r²SCAN+SOC gives Sc2PdCuAl4 (space group Amm2) a formation enthalpy of -0.67 eV atom⁻¹.